Calculated properties

Task: estimate the GAM result for Mn substituting for Ge in stannite Cu2ZnGeSe4 (space group I-42m) (1 in 4) (remark: doubtful: the moment doesn't fit the electron count, so bands are partly filled on this k-mesh).
Answer: M_tot per cell 3.137 Bohr magnetons and largest atomic spin magnetic moment 4.247 Bohr magnetons

Q: What does HSE give for V substituting for Zn in Cu2ZnGeTe4 (space group I-42m) (1 in 5)?
A: The largest atomic spin magnetic moment is 2.280 Bohr magnetons.

Q: What does GGA-PBEsol give for Ti8GaC4 (space group I4/m)?
A: The compression modulus is 153 GPa.

Task: estimate the r²SCAN result for In3Te4 (space group R-3m).
Answer: N(E) within ~0.4 eV of E_F 0.220 states/eV per atom

Task: estimate the GGA-PBEsol result for CuCo6(0 0 1) (space group No. 12) (7.3 Å thick layer).
Answer: average nearest-neighbour interatomic distance 2.362 angstrom, film thickness measured between the outermost atomic centers 6.026 angstrom and shortest interatomic distance 2.336 angstrom

Q: What does r²SCAN give for a neutral Mg_Ru center in AlRuNbMg (space group No. 216) (vs. pure elements, 32 atoms/cell)?
A: The E_form is 4.66 eV.

Q: What does HSE give for CuY6Se3S2(0 1 0) (space group No. 12) (5.9 Å thick layer)?
A: The work function φ is 2.64 eV.

Q: What does r2SCAN+SOC give for Li substituting for Ir in IrO2 (space group P42/mnm) (1 in 8)?
A: The N(E) within ~0.4 eV of E_F is 0.439 states/eV per atom.

Task: estimate the LDA result for CaBaLi2P2(11-20) (space group No. 164) (11.0 Å thick layer).
Answer: calculated band gap 1.01 eV

Task: estimate the r²SCAN result for a Zn_Cu center (next to 2 Cu and 10 Pt) in CuPt2 (space group No. 12) (with 8.33% zinc).
Answer: N(E) within ~0.4 eV of E_F 0.780 states/eV per atom

Q: What does GW (G₀W₀@PBE) give for a 2D sheet of Mo2Te3Se?
A: The calculated band gap is 1.86 eV.

Task: estimate the SevenNet-0 (machine-learned potential) result for SnAlMn4C2(11-20) (space group No. 187) (7.3 Å thick layer) (remark: not the ground state).
Answer: surface energy per unit area 1.56 J/m²

Q: What does r2SCAN+D3(BJ)-ATM give for VK2Br6(1 1 1) (space group No. 225) (11.7 Å thick layer) (remark: doubtful: the run may have ended in a false, metastable or unconverged electronic or spin state)?
A: The work function φ is 5.98 eV.

Task: estimate the r²SCAN result for PtSeS (space group No. 10).
Answer: calculated band gap 0.65 eV

Q: What does rVV10 give for a 2D sheet of copper aluminum ditelluride (space group No. 6) (1-layer)?
A: The E_vac − E_CBM is 3.61 eV.

Task: estimate the WC result for a neutral Cr interstitial in CuCrS2 (space group R3m) (28-atom cell, from the pure elements) (remark: doubtful: it includes the strain energy of another functional's geometry).
Answer: E_form 1.50 eV

Task: estimate the HSE result for Pb substituting for Sn in SnSi4 (space group Imm2) (1 in 10).
Answer: calculated maximum bandgap in the neighbourhood of the Fermi energy 0.492 eV and calculated E_gap (HOMO-LUMO) 0.492 eV

Q: What does N12-SX give for Mg3SSe2(0 1 0) (space group No. 9) (6.2 Å thick layer)?
A: The calculated band gap is 3.81 eV.

Task: estimate the GGA-PBEsol result for GaNiV (space group No. 187).
Answer: heat of formation -0.25 eV/atom

Q: What does SevenNet-l3i5 (machine-learned potential) give for Zr4In2N (space group I41/amd) (remark: without LO-TO splitting)?
A: The highest Γ-point phonon frequency is 416 cm-1.

Q: What does SCAN+rVV10 give for Nb2TeS2 (space group No. 8) (remark: doubtful: it includes the strain energy of another functional's geometry)?
A: The heat of formation is -0.97 eV/atom.

Q: What does r²SCAN give for Mo2CuAl3 (space group P63/mmc)?
A: The calculated density is 6.657 g/cm^3, the average nearest-neighbour interatomic distance is 2.553 angstrom, the lattice parameter a is 5.028 angstrom, the cell length c is 7.665 angstrom and the mean interatomic distance between molybdenum and its 16 nearest neighbouring atoms is 2.913 angstrom.

Task: estimate the MS0 result for Zn2SrCs2Se4(0 1 0) (space group No. 12) (8.4 Å thick layer) (remark: doubtful: it includes the strain energy of another functional's geometry).
Answer: surface energy per unit area 0.41 J/m²

Q: What does MACE-MPA-0 (machine-learned potential) give for Hf2TiNbN4 (space group R3m)?
A: The stiffness matrix element C44 is 158.5 GPa, the Poisson's ratio ν_H in the Hill approximation is 0.302, the longitudinal wave speed c_L in a polycrystal is 6.544 km s⁻¹, the aggregate shear-wave velocity V_S is 3.486 km s⁻¹ and the θ_D from elastic constants is 521.6 K.